{"formula": "tetragonal ordered SrZr0.5Ti0.5O3", "sg": "I4/m", "case": "(1 0 0)-oriented surface, 5.6 Å film", "xc": "GGA-PBE", "electron affinity χ [eV]": 1.69}
{"formula": "half-Heusler HfPtGe", "sg": "F-43m", "case": "(1 1 0)-oriented surface, 10.8 Å film", "xc": "GGA-PBEsol", "electron affinity χ [eV]": 4.25}
{"formula": "Ba2SnO4", "case": "(001) film, about 13 Å thick, with Sr for the outermost Ba", "xc": "r²SCAN", "electron affinity χ [eV]": 1.26}
{"formula": "cubic sodium hexafluorobismuthate", "sg": "Fm-3m", "case": "(0 0 1)-oriented surface, 8.6 Å film", "xc": "r²SCAN", "electron affinity χ [eV]": 6.77}
{"formula": "Ga2NP", "sg": "P3m1", "case": "(11-20) surface, 5.3 Å film", "xc": "GGA-PBEsol", "electron affinity χ [eV]": 4.40}
{"formula": "rhombohedral antimony trisulfide", "sg": "R-3m", "case": "isolated sheet, 3 layers", "xc": "HSEsol", "electron affinity χ [eV]": 5.18}
{"formula": "Na3Li3Sb2", "sg": "P3m1", "case": "(11-20) surface, 5.1 Å film", "xc": "HSE06@PBE", "remark": "doubtful: the k-mesh, or the interpolation on it, may be too coarse", "electron affinity χ [eV]": 1.84}
{"formula": "Mo3SSe3Te2", "sg": "Cm", "case": "sheet, 2 layers", "xc": "HSE06@PBE", "remark": "doubtful", "electron affinity χ [eV]": 3.65}